Computed values

compound, symmetry, system, theory, remark, result
defect chalcopyrite zinc gallium telluride, -, temperature: 300, DFT-r2SCAN, -, "largest principal value of the r2SCAN BTE lattice thermal conductivity tensor at room temperature 6.19 W m⁻¹ K⁻¹; average lattice thermal conductivity κL at room temperature without isotope scattering (Boltzmann transport equation, r2SCAN) 5.71 W m⁻¹ K⁻¹; four-phonon scattering fraction for heat-carrying modes at room temperature from the Boltzmann transport equation with r2SCAN 8.3 %; Λ at κ_cum/κL = 0.5 (r2SCAN phonon BTE, 300 K) 92.3 nm; κL along a at room temperature (BTE, r2SCAN) 5.27 W m⁻¹ K⁻¹; BTE-calculated b-direction phonon thermal conductivity κph at room temperature in r2SCAN 5.27 W m⁻¹ K⁻¹"
Sc2TiRe3, R-3m, -, "Ziman's formula (on r2SCAN's electron-phonon coupling, with PBEsol's spin-orbit correction)", -, "phonon-limited TCR at room temperature (r2SCAN, including any SOC correction) 0.369 % per K"
chalcopyrite CuGaTe2, I-42d, "gap: HSE06, wavelength: 420, period: 116, width: 35, height: 172", "r2SCAN with the gap of HSE06, with independent particles", -, real part of the film's complex refractive index at 420 nm 3.25; imaginary part of the film's refractive index at 420 nm 1.37
LaIn3, "Pm-3m, no. 221", -, r2SCAN+rVV10, -, incompressibility 58 GPa
L12 Ni3Ge, -, -, DFT-r2SCAN, -, electrical resistivity due to phonon scattering at room temperature in the direction of highest conductivity (r²SCAN plus any spin-orbit coupling correction) 37.79 micro-ohm cm
ZnBe3Te4(11-20) slab, "R3m, no. 160", -, DFT-r2SCAN, -, surface energy σ 0.36 J/m2
Fe5CoGe6, "P2/m, no. 10", -, "r2SCAN+DMFT at 600 K with a fixed double counting, paramagnetic, with an assumed rate for phonons", -, DMFT resistivity at 600 K 97 micro-ohm cm
Tb2O2Te, I4/mmm, -, DFT-r2SCAN, 4f moments left out, net magnetic moment μ 0.00 μB/atom
Y3ZrN4, "Cmmm, no. 65", -, DFT-r2SCAN, -, "ρel-ph (T = 300 K, lowest-resistivity direction) 16.22 micro-ohm cm"
ZrTaN, P4/nmm, -, DFT-r2SCAN, -, r2SCAN plasma frequency 5.27 eV; r2SCAN resistivity of a square wire of width 8 nm at room temperature 31.3 micro-ohm cm; Ziman resistivity ρe-ph at T = 77 K (r²SCAN) 2.37 micro-ohm cm; Drude relaxation time at room temperature (r2SCAN) 8.6 fs; phonon-limited (1/ρ)(dρ/dT) at room temperature from r2SCAN 0.409 % per K; ratio of the largest to the smallest principal resistivity calculated with r2SCAN 1.51
Sc10Ga3Sb3, "P-62m, no. 189", -, "Meep, on r2SCAN", -, WGP ER (λ = 365 nm) 21.7 dB; wire grid polarizer transmission (365 nm) 66 %
Ba4Mo3O10, "I4/mmm, no. 139", -, DFT-r2SCAN, -, computed bandgap energy 0.00 eV